(010) Cd3HgS3Se surface (space group Cm), t_film = 8.4 Å by DFT (PBEsol) -> E_surf 0.31 J/m^2
(11-20) Sc2AuGa3 surface (space group P3m1), t_film = 4.3 Å by HSE06 hybrid DFT (remark: doubtful: it includes the strain energy of another functional's geometry) -> E_surf 1.38 J/m^2
Co (cobalt metal) (space group P6/mmm), (0001) surface plane, t_film = 11.2 Å by DFT-LDA -> E_surf 3.42 J/m^2 [expt.: Co (Fm-3m): mean surface energy = 2.282 J/m² (high temperature, near melting point)]
(11-20) WTi2VC4 surface (space group R3m), t_film = 6.0 Å by SOGGA (remark: doubtful: it includes the strain energy of another functional's geometry) -> E_surf 3.52 J/m^2
(100) NiCu2Al surface (space group I-4m2), t_film = 3.6 Å by HSE06 hybrid DFT (remark: doubtful: it includes the strain energy of another functional's geometry) -> E_surf 1.65 J/m^2
Ta3NbV (space group C2/m), (010) surface, 4.5 Å film by SevenNet-0 (machine-learned potential) -> E_surf 2.28 J/m^2
(001) Ba2SnBi2 surface (space group Immm), t_film = 10.2 Å by r2SCAN+D3(BJ) (remark: doubtful: it includes the strain energy of another functional's geometry) -> E_surf 0.81 J/m^2
(010) Au3Ge2 surface (space group P-1), t_film = 10.5 Å by PET-OMat-S (machine-learned potential) -> E_surf 0.39 J/m^2
(100) La3CoBi surface (space group I4/mcm), t_film = 3.7 Å by MACE-MPA-0 (machine-learned potential) (remark: doubtful) -> E_surf 0.76 J/m^2
(100) La4Cu2O surface (space group I4/mmm), t_film = 12.3 Å by BLYP (remark: doubtful: it includes the strain energy of another functional's geometry) -> E_surf 0.76 J/m^2
(100) BaCaSi surface (space group Pnma), t_film = 12.7 Å by MACE-MPA-0 (machine-learned potential) -> E_surf 0.67 J/m^2
ZnPo (space group F-43m), (110) surface, 15.5 Å film by r2SCAN+D3(BJ)-ATM+SOC (remark: doubtful: it includes the strain energy of another functional's geometry) -> E_surf 0.34 J/m^2
Ti2VSi2 (space group P4/mbm), (100) surface, 6.4 Å film by DFT (PBEsol) -> E_surf 2.85 J/m^2
(100) Sc2Pd2Sn surface (space group P4/mbm), t_film = 11.2 Å by PET-OMAD-S (machine-learned potential) -> E_surf 1.39 J/m^2
(110) Ca5Ga surface (space group P4/mmm), t_film = 7.9 Å by vdW-DF3-opt2 (remark: doubtful: it includes the strain energy of another functional's geometry) -> E_surf 0.60 J/m^2
Ba3FeSb2O6 (space group P-3m1), (10-10) surface, 15.0 Å film by vdW-DF (remark: not the ground state; doubtful: it includes the strain energy of another functional's geometry) -> E_surf 0.42 J/m^2